{"formula": "4H-SiC", "case": "complex formed by Sc replacing Si and vanadium replacing Si, both defects at cubic (k) sites of the Si sublattice, net magnetic moment 0 μB at q = 0 and 1 μB at q = -1, not the lowest-energy form but a metastable one at q = 0", "xc": "r²SCAN + one-dimensional multiphonon theory with HSE06 coupling", "remark": "other routes probably dominate; such values missed their lab check badly, and real capture can be far faster", "direct multiphonon electron capture cross-section at 300 K, charge state 0 [cm²]": 9.8e-19, "direct multiphonon-emission cross section for valence-band hole capture at 300 K, q = -1 [cm²]": 1.3e-20}
{"formula": "[NbO(C10H13N2O8)(H2O)] dissolved in water", "case": "distorted pentagonal bipyramidal, singlet, ligand bound by 2 amine N and 3 carboxyl O, protonated at carboxyl O; ligand, in any protonation state: ethylenediaminetetraacetate", "xc": "B3LYP-D4/C-PCM with no outer waters", "bond distance from niobium to the nearest carboxyl oxygen of the ligand [angstrom]": 2.063, "maximum Nb–O(carboxyl) bond distance [angstrom]": 2.128, "minimum Nb–N_amine distance [angstrom]": 2.343, "longest Nb–N(amine) distance of the ligand [angstrom]": 2.417, "Nb–O(oxo) bond distance [angstrom]": 1.742, "niobium–water bond length [angstrom]": 2.185}
{"formula": "polar orthorhombic ZrO2 (space group Pca2_1) with 6.25% of the cations replaced by Al and 3.12% by W", "case": "unstressed, a single quasi-random Zr29Al2WO64 supercell, uniform P reversal in which polar and spacer layers trade places", "xc": "r2SCAN", "remark": "the same calculation in r2SCAN+rVV10 missed its lab check; real films switch at far lower fields", "ideal coercive field from the steepest point of the switching energy profile, forward [MV/cm]": 4.3, "intrinsic coercive field from max. dE/dP along the path, backward switching [MV/cm]": 3.3}
{"formula": "prereaction complex for the ligand exchange WHCl4(g) + BH3(g) → WH2Cl3(g) + BH2Cl(g)", "case": "spin multiplicity 2", "xc": "PW6B95-D3(BJ)//ωB97X-D3(BJ) (ωB97X-V for some structures)", "remark": "not checked against measurements; strong spin-orbit coupling is left out", "relative enthalpy ΔH at 298 K (isolated reactants taken as zero) [kJ/mol]": -116.3}
{"formula": "cubic Sc2O3", "sg": "Ia-3", "case": "vacancy of Sc, on the Sc site with 6 O neighbours at a mean 2.12 Å, net spin 1 μB at charge +2 and 0 μB at charge +1", "xc": "HISS", "remark": "the same atoms are lower as another defect; the spin is unsure; may be a broken-symmetry spin state; such values missed their lab check", "Franck–Condon energy E_FC in final charge state +2, from the ground-state geometry of initial charge state +1 [eV]": 1.38, "Huang–Rhys factor in charge state +2, starting from the geometry of charge state +1": 28, "energy of the effective phonon mode at charge +2, 1D configuration coordinate for the +2/+1 transition [meV]": 45, "Franck–Condon energy E_FC in final charge state +1, from the ground-state geometry of initial charge state +2 [eV]": 1.45, "Huang–Rhys factor in charge state +1, starting from the geometry of charge state +2": 27, "energy of the effective phonon mode at charge +1, 1D configuration coordinate for the +2/+1 transition [meV]": 49}
{"formula": "Pb2ZrTiO6", "sg": "R3m", "case": "Fe on Pb's site, on the 3a site with 9 O neighbours at a mean 2.77 Å", "xc": "r²SCAN with HSE06 band edges", "remark": "a lower state may be missing; this method missed its lab check on levels", "zero-phonon transition energy for hole capture by the q = 0 defect [eV]": 2.01, "lattice relaxation energy for hole capture by the 0 charge state [eV]": 1.21, "mean energy of the phonons coupled to hole capture by a centre of charge 0 [meV]": 56, "S (Huang–Rhys, lower bound) for h⁺ capture at q = 0": 21.4, "crossing-point barrier for nonradiative multiphonon hole capture by the center in charge state 0 [eV]": 0.13, "emission bandwidth at 300 K for hole capture by a center of charge 0 [eV]": 0.69}
{"formula": "GaS monolayer on a polar CuGaP2Se6 monolayer", "case": "√3×√3 matched to 1×1, rotated by 30°, polar layer strained for commensurability, going from polar dipole away from GaS to polar dipole toward it", "xc": "HSE06-D3(BJ) on r²SCAN+rVV10 geometries", "remark": "not checked against measurements; probably too large, from the D3 term", "ΔE per unit area [meV/Å²]": -2.37}
{"formula": "SiH2I2(ads) → SiH2I(ads) + I(ads) on TaSi2(10-12) (Si termination, Cl precoverage 9.2 nm⁻²)", "case": "simulation cell of 1.53 nm² in the surface plane", "xc": "r²SCAN+rVV10//rev-vdW-DF2", "remark": "the same calculation in rev-vdW-DF2 missed its lab check on clean surfaces' barriers; the layer has a lower arrangement that the search missed; the barrier may be too high, as the path starts above the reactants' lowest state; the surface itself rearranges; counts from the reactant's rearranged layer; the top may be too high, as its layer is in a higher form than the reactant's; may include a further rebuilding of the surface; the layer is metastable; DFT didn't follow the whole path; it binds differently on the clean surface", "transition-state energy relative to that on the clean surface, both referenced to the gas phase [eV]": 3.40}
{"formula": "amorphous indium zinc oxide with an atomic In:Zn ratio of 5:1", "case": "In atom (bonded to 5 O; 3.19 Å from the defect) (the higher in coupling of 2 such) at interstitial H (charge +1; as a hydroxyl; nearest metals In at 2.5 Å, In at 2.6 Å, In at 2.7 Å, In at 2.8 Å and In at 3.2 Å)", "xc": "r2SCAN", "remark": "such values missed their lab check, which had only other elements; a learned potential made the glass", "¹¹⁵In NQCC (C_Q) [MHz]": 297, "quadrupolar asymmetry parameter η_Q": 0.85}
{"formula": "sinoite (Si2N2O)", "case": "B_Si-O_N pair, charge -1, spin 1/2, about C1 symmetry, nucleus: O with 2 Si at 1.62 to 1.63 Å, part of the defect, 2.8 Å from the atom with the most spin", "xc": "r²SCAN on HSE06 geometries", "remark": "this charge is never the stable one", "e²qQ/h for ¹⁷O [MHz]": -5.01, "atomic spin population (Voronoi partitioning) [electrons]": 0.002}
{"formula": "TiSi2", "sg": "Cmcm", "case": "Re on Si's site, the lowest of the inequivalent sites, rich limits set by the pure elements or spontaneous vacancies, ignoring other compounds", "xc": "PBEsol on r²SCAN geometries", "remark": "not checked against measurements", "solution energy of Re under Ti-rich conditions, relative to bulk Re [eV]": 0.48, "solution energy of Re under Si-rich conditions, relative to bulk Re [eV]": 1.48}
{"formula": "tetragonal PbTiO3(001) thin film (space group P4mm) with gold (001) top and bottom electrodes shorted together", "case": "16 cation layers, TiO2 below, PbO above, fcc Au lattice-matched to the film, abrupt interfaces, monodomain, polarization oriented toward the top interface", "xc": "TASK on r²SCAN+rVV10 geometries", "remark": "not checked against measurements; the electrode is strained by up to 5.7%", "out-of-plane E-field in the film (negative if depolarizing) [MV/cm]": -3.3}
{"formula": "α-quartz SiO2", "sg": "#154", "case": "Ge_Si-Sn_Si pair, N↑ − N↓ equivalent to 1 μB at q = -1 and 0 μB at q = -2", "xc": "HISS", "remark": "the same atoms are lower as another defect; this method missed its lab check", "(-/2-) thermodynamic transition level above the valence band edge [eV]": 7.28, "(-/2-) thermodynamic transition level below the conduction band edge [eV]": 1.70}
{"formula": "Si(111), with one OH on each top Si atom", "case": "ordered monolayer of the silanetriol C12H28O3Si (O-H* + R-Si(OH)3 → O-Si(OH)2R* + H2O, R = dodecyl), molecules packed at 3.13 per nm², 2 to a cell", "xc": "rev-vdW-DF2", "remark": "this kind of calculation missed its lab check; the silanes aren't cross-linked", "adlayer thickness from the outermost atom of the uncoated surface to that of the adsorbates, disregarding hydrogen [angstrom]": 10.1}
{"formula": "CH2C* → CHC* + H* on Ir(100)", "xc": "RPBE//rev-vdW-DF2", "forward activation barrier from the adsorbed reactant [eV]": 0.50}
{"formula": "beta-Ga2O3", "sg": "C2/m", "case": "Zr on Ga's site next to a vacancy of Ga, charge -2, on the Ga site with 4 O at 1.84 to 1.87 Å, atom: O with 3 Ga at 1.89 to 1.94 Å, 2.0 Å from the defect", "xc": "HSE06 ΔSCF on r²SCAN geometries", "remark": "such values missed their lab check", "O 1s binding energy shift with respect to the corresponding site in the pristine bulk [eV]": -1.91, "O 1s binding energy minus its site-averaged value in the defect-free lattice [eV]": -1.81}